Calculated properties

With band alignment (HSE06, as a correction to r2SCAN), we obtain for the (010) surface of NdY2Ta3O12 in C2/c (against: SiC) (remark: 4f levels left out) a ΔEc vs cubic SiC (HSE06) of 1.58 eV, a HSE06 VBO for holes coming from cubic SiC of 1.88 eV and a HSE06 barrier height min(Φe, Φh) from SiC (cubic) for the most stable surface orientation of 1.58 eV. Calculations on langasite-type strontium gallium germanate with DFT (PBEsol) yield a density ρ of 5.13 g/cm³ and a decomposition energy (negative if stable) of -7 meV per atom.